NiPt2Cs2Se4 (110) (space group Fmmm) (d_slab = 5.7 Å) was studied in DFT (PBEsol), where its ionization potential equals 3.80 eV.